First-principles data

* bare α-Al₂O₃ (0001) substrate, Hf atom (bonded to 4 I, and to 3 O of the surface) of intact adsorbed HfI4, surface concentration Γ = 0.73 nm⁻²: r2SCAN+rVV10 (remark: at best metastable, as a reacted form is lower) shortest bond length Hf-I 2.89 Å, longest bond length Hf-I 3.01 Å, shortest bond length Hf-O (to the surface) 2.08 Å, longest bond length Hf-O (to the surface) 2.25 Å, height above the adsorbate-free surface's top heavy atom 1.6 Å
* a-SiO₂ functionalized with OH at 4.1 groups/nm², Hf atom (in HfI2; bonded to 2 I, and to 2 O of the surface) of the adsorbed product of the step O-H* + O-HfI3* → (O)2HfI2* + HI (earlier: HfI4 binds at O-H and loses I as HI), surface concentration Γ = 0.69 nm⁻²: r2SCAN+rVV10 (remark: one small patch, and a learned potential made the glass; the surface is metastable, as it has a lower form; the product may have lower forms) shortest bond length Hf-I 2.69 Å, longest bond length Hf-I 2.71 Å, shortest bond length Hf-O (to the surface) 1.89 Å, longest bond length Hf-O (to the surface) 1.92 Å, height above the adsorbate-free surface's top heavy atom 0.4 Å